Formula	Symmetry	Case	Theory	Voronoi spin population of the atom [electrons]
4H-SiC	P63mc	O on C's site next to P on Si's site, 4H polytype, charge +2, spin 1/2, on the hexagonal site of C and the quasi-cubic site of Si, about Cs symmetry, nucleus: Si with 4 C at 1.87 to 1.92 Å, 3.09 Å from the atom with the most spin, mean of 2 alike	DD-PBE0 on HSE06 geometries	0.007